Computed values

We ran r2SCAN+rVV10 on PbI$_{2}$(0001) (P6$_{3}$mc) deposited on CaI$_{2}$(0001) (P$\bar{3}$m1) and found that its work of separation is 0.183 J/m², its shortest distance across is 4.24 Å and its interface dipole is 0.0855 eV.